Calculated properties

r2SCAN on r2SCAN+rVV10 geometries gives a surface Mo atom (bonded to 10 Mo, and to N of the adsorbate; 0.1 Å above the adsorbate-free surface's top heavy atom; one of 3 alike) beside intact adsorbed NH on bare Mo(110) (coverage 0.89 per nm²) a net Bader charge of the molybdenum atom in the ground state of 0.28 e, a Q_Bader of Mo (final state, incl. core-hole charge) of -0.17 e and a spread of the Mo 3d5/2 initial-state shifts across like atoms (highest minus lowest) of 0.16 eV.
r2SCAN on r2SCAN+rVV10 geometries gives a Mo atom (bonded to O and 4 Cl, and to O of the surface) of intact adsorbed MoOCl4 on bare anatase-phase TiO2 (101) substrate (surface concentration Γ = 0.86 nm⁻²) (remark: partly dissociated, with a bond stretched by over 18%; at best metastable, as a reacted form is lower; less sure, as electrons probably drifted into a level that the hole pulls down) a Q_Bader of Mo (final state, incl. core-hole charge) of 2.12 e and an extra electrons in the adsorbate's Bader volumes with the core hole relative to the ground state (overestimate of charge transfer) of 0.48.